{"compound": "ScIn2F5", "space_group": "C2/c", "method": "r2SCAN meta-GGA", "volume [Å³/atom]": 18}
{"compound": "Sr2ZnBiAs", "space_group": "Cmc21", "method": "r2SCAN+rVV10", "mean on site force constant (Sr) [N/m]": 61, "mean on site force constant (Zn) [N/m]": 85, "mean on site force constant (Bi) [N/m]": 86, "mean on site force constant (As) [N/m]": 94}
{"compound": "SrMn2F6 (strontium manganese fluoride)", "space_group": "P-31m, no. 162", "method": "r2SCAN+U", "highest phonon frequency [cm-1]": 455, "highest longitudinal phonon frequency at gamma [cm-1]": 455, "mean phonon frequency [cm-1]": 227, "Debye temperature of the mean phonon frequency [K]": 436, "widest phonon gap [cm-1]": 0, "zero point energy [meV/atom]": 42.3}
{"compound": "SnGe2O4", "space_group": "P4_2/mbc, no. 135", "system": "at 600 kelvin", "method": "r2SCAN meta-GGA", "median free path (heat carriers) [nm]": 41, "median speed (heat carriers) [km/s]": 2.7, "median lifetime (heat carriers) [ps]": 13}
{"compound": "Ti3O (titanium oxide)", "space_group": "P-31c, no. 163", "system": "at 300 kelvin", "method": "r2SCAN meta-GGA", "frequency below which heat is carried (50%) [cm-1]": 115, "frequency below which heat is carried (90%) [cm-1]": 217}
{"compound": "CuRhSnS4 (copper rhodium tin sulfide)", "space_group": "Imma, no. 74", "system": "electrons", "method": "HSE06 + SOC", "highest power factor over relaxation time (300 K) [×10¹⁰ W/(m K² s)]": 15, "highest power factor over relaxation time (600 K) [×10¹⁰ W/(m K² s)]": 50, "highest power factor over relaxation time (900 K) [×10¹⁰ W/(m K² s)]": 85}
{"compound": "YPdCuSi2 (yttrium palladium copper silicide)", "space_group": "I-4m2, no. 119", "method": "r2SCAN meta-GGA", "resistivity rise at 300 K [% per K]": 0.38, "resistivity at 77 K [μΩ cm]": 1.5, "resistivity of 8nm wire along best of three axes at 300 K [μΩ cm]": 18, "current weighted mean free path at 300 K [nm]": 12, "Drude lifetime at 300 K [fs]": 14, "electronic thermal conductivity by Wiedemann Franz at 300 K [W/(m K)]": 66}
{"compound": "AlSe (aluminum selenide)", "space_group": "P6_3/mmc, no. 194", "system": "at 600 kelvin", "method": "r2SCAN+rVV10", "frequency below which heat is carried (50%) [cm-1]": 69, "frequency below which heat is carried (90%) [cm-1]": 113}